Within r²SCAN, a (010) slab of InGaAl3As5 in Cm (d_slab = 6.1 Å) is found to have a theoretical smallest direct gap of 0.978 eV.